At the DFT (r2SCAN) level, a substitutional nitrogen impurity (N_O) in an amorphous oxide of In and Zn in the atomic ratio 1:5 (charge +1, as N bonded to an O, with O bonded to Zn at 2.07 Å, In at 2.16 Å, and N bonded to Zn at 1.88 Å, Zn at 1.94 Å, Zn at 1.97 Å) (remark: a learned potential made the glass) shows a bond length d(O-N) of 1.518 Å, a highest harmonic LVM wavenumber of the defect in a rigid host of 767 1/cm, a q_Bader of that O of -0.87 e and a q_Bader of that N of -0.87 e. At the DFT (r2SCAN) level, a substitutional nitrogen impurity (N_O) in an amorphous oxide of In and Zn in the atomic ratio 2:1 (charge +1, as N bonded to an O, with O bonded to In at 2.08 Å, In at 2.11 Å, and N bonded to Zn at 2.01 Å, Zn at 2.07 Å, In at 2.16 Å) (remark: a learned potential made the glass) shows a bond length d(O-N) of 1.517 Å, a highest harmonic LVM wavenumber of the defect in a rigid host of 767 1/cm, a q_Bader of that O of -0.91 e and a q_Bader of that N of -0.84 e. At the DFT (r2SCAN) level, nitrogen substituting for oxygen in amorphous InGaZnO4 with a low density of 5.53 g/cm³ (charge +1, as N bonded to an O, with O bonded to Zn at 1.95 Å, Zn at 1.99 Å, and N bonded to Zn at 2.01 Å, In at 2.09 Å, In at 2.14 Å) (remark: a learned potential made the glass; the holes would rather be in the valence band) shows a bond length d(O-N) of 1.568 Å, a highest harmonic LVM wavenumber of the defect in a rigid host of 725 1/cm, a q_Bader of that O of -0.87 e and a q_Bader of that N of -0.87 e. At the DFT (r2SCAN) level, N on O's site in amorphous In-Ga-Zn oxide (In:Ga:Zn = 1:2:1) (charge +1, as N bonded to an O, with O bonded to Ga at 1.89 Å, Zn at 2.01 Å, Ga at 2.29 Å, and N bonded to Ga at 2.01 Å, Ga at 2.01 Å, Ga at 2.02 Å) (remark: a learned potential made the glass) shows a bond length d(O-N) of 1.543 Å, a highest harmonic LVM wavenumber of the defect in a rigid host of 791 1/cm, a q_Bader of that O of -0.93 e and a q_Bader of that N of -0.94 e. According to DFT (r2SCAN), the O-site N dopant in amorphous InGaZnO (In/Ga/Zn = 1/1/4) (charge +1, as N bonded to an O, with O bonded to Zn at 1.94 Å, Ga at 2.00 Å, and N bonded to Zn at 1.91 Å, Zn at 1.93 Å, Ga at 1.95 Å) (remark: a learned potential made the glass) has a bond length d(O-N) of 1.495 Å, a highest harmonic LVM wavenumber of the defect in a rigid host of 861 1/cm, a q_Bader of that O of -0.90 e and a q_Bader of that N of -0.90 e. According to DFT (r2SCAN), the O-site N dopant in amorphous InGaZnO (In/Ga/Zn = 5/1/6) (charge +1, as N bonded to an O, with O bonded to Zn at 1.95 Å, Zn at 2.09 Å, and N bonded to Zn at 1.89 Å, Ga at 1.90 Å, In at 2.22 Å) (remark: a learned potential made the glass) has a bond length d(O-N) of 1.491 Å, a highest harmonic LVM wavenumber of the defect in a rigid host of 824 1/cm, a q_Bader of that O of -0.85 e and a q_Bader of that N of -0.89 e. According to DFT (r2SCAN), the O-site N dopant in amorphous InGaZnO (In/Ga/Zn = 3/1/1) (charge +1, as N bonded to an O, with O bonded to Zn at 2.14 Å, In at 2.15 Å, In at 2.27 Å, and N bonded to Ga at 2.03 Å, In at 2.24 Å, In at 2.47 Å) (remark: a learned potential made the glass) has a bond length d(O-N) of 1.538 Å, a highest harmonic LVM wavenumber of the defect in a rigid host of 748 1/cm, a q_Bader of that O of -0.91 e and a q_Bader of that N of -0.92 e. According to DFT (r2SCAN), the O-site N dopant in amorphous InGaZnO (In/Ga/Zn = 2/3/1) (charge +1, as N bonded to an O, with O bonded to Ga at 1.83 Å, In at 2.32 Å, and N bonded to Ga at 1.94 Å, In at 2.22 Å, In at 2.22 Å) (remark: a learned potential made the glass) has a bond length d(O-N) of 1.538 Å, a highest harmonic LVM wavenumber of the defect in a rigid host of 810 1/cm, a q_Bader of that O of -0.92 e and a q_Bader of that N of -0.93 e. At the DFT (r2SCAN) level, N on O's site in amorphous Ga-Zn oxide (Ga:Zn = 1:2) (charge +1, as N bonded to an O, with O bonded to Zn at 1.94 Å, Zn at 2.03 Å, Zn at 2.23 Å, and N bonded to Zn at 1.96 Å, Zn at 2.00 Å, Zn at 2.00 Å) (remark: a learned potential made the glass; the holes would rather be in the valence band) shows a bond length d(O-N) of 1.573 Å, a highest harmonic LVM wavenumber of the defect in a rigid host of 696 1/cm, a q_Bader of that O of -0.92 e and a q_Bader of that N of -0.90 e. According to DFT (r2SCAN), N on O's site in amorphous In-Ga oxide (In:Ga = 1:5) (charge +1, as N bonded to an O, with O bonded to Ga at 1.88 Å, Ga at 2.01 Å, and N bonded to Ga at 1.85 Å, Ga at 1.87 Å) (remark: a learned potential made the glass) has a bond length d(O-N) of 1.497 Å, a highest harmonic LVM wavenumber of the defect in a rigid host of 873 1/cm, a q_Bader of that O of -0.90 e and a q_Bader of that N of -0.94 e. At the DFT (r2SCAN) level, a substitutional nitrogen impurity (N_O) in an amorphous oxide of In and Zn in the atomic ratio 1:3 (charge +1, as N bonded to an O, with O bonded to Zn at 1.97 Å, Zn at 2.01 Å, and N bonded to Zn at 1.91 Å, Zn at 1.96 Å, In at 2.18 Å) (remark: a learned potential made the glass) shows a bond length d(O-N) of 1.487 Å, a highest harmonic LVM wavenumber of the defect in a rigid host of 828 1/cm, a q_Bader of that O of -0.87 e and a q_Bader of that N of -0.85 e. According to DFT (r2SCAN), a substitutional nitrogen impurity (N_O) in an amorphous oxide of Ga and Zn in the atomic ratio 1:5 (charge +1, as N bonded to an O, with O bonded to Zn at 2.00 Å, Zn at 2.15 Å, Zn at 2.48 Å, and N bonded to Zn at 1.89 Å, Ga at 1.93 Å, Zn at 1.98 Å) (remark: a learned potential made the glass) has a bond length d(O-N) of 1.545 Å, a highest harmonic LVM wavenumber of the defect in a rigid host of 743 1/cm, a q_Bader of that O of -0.86 e and a q_Bader of that N of -0.91 e. At the DFT (r2SCAN) level, the O-site N dopant in amorphous InGaZnO (In/Ga/Zn = 1/4/1) (charge +1, as N bonded to an O, with O bonded to Ga at 2.09 Å, In at 2.51 Å, and N bonded to Ga at 1.90 Å, Zn at 1.92 Å, In at 2.15 Å) (remark: a learned potential made the glass) shows a bond length d(O-N) of 1.461 Å, a highest harmonic LVM wavenumber of the defect in a rigid host of 888 1/cm, a q_Bader of that O of -0.84 e and a q_Bader of that N of -0.88 e. At the DFT (r2SCAN) level, a substitutional nitrogen impurity (N_O) in an amorphous oxide of In and Ga in the atomic ratio 1:1 (charge +1, as N bonded to an O, with O bonded to In at 2.14 Å, In at 2.15 Å, In at 2.60 Å, and N bonded to Ga at 1.92 Å, In at 2.13 Å, In at 2.22 Å) (remark: a learned potential made the glass; the holes would rather be in the valence band) shows a bond length d(O-N) of 1.558 Å, a highest harmonic LVM wavenumber of the defect in a rigid host of 785 1/cm, a q_Bader of that O of -0.90 e and a q_Bader of that N of -0.94 e. At the DFT (r2SCAN) level, N on O's site in amorphous In-Ga-Zn oxide (In:Ga:Zn = 3:1:2) (charge +1, as N bonded to an O, with O bonded to Zn at 2.03 Å, In at 2.39 Å, In at 2.57 Å, and N bonded to Ga at 1.92 Å, In at 2.19 Å, In at 2.25 Å) (remark: a learned potential made the glass) shows a bond length d(O-N) of 1.509 Å, a highest harmonic LVM wavenumber of the defect in a rigid host of 794 1/cm, a q_Bader of that O of -0.87 e and a q_Bader of that N of -0.89 e. According to DFT (r2SCAN), the O-site N dopant in amorphous InGaZnO (In/Ga/Zn = 3/2/1) (charge +1, as N bonded to an O, with O bonded to Ga at 1.90 Å, In at 2.37 Å, and N bonded to Ga at 1.93 Å, Zn at 1.94 Å, In at 2.28 Å) (remark: a learned potential made the glass) has a bond length d(O-N) of 1.508 Å, a highest harmonic LVM wavenumber of the defect in a rigid host of 804 1/cm, a q_Bader of that O of -0.90 e and a q_Bader of that N of -0.87 e.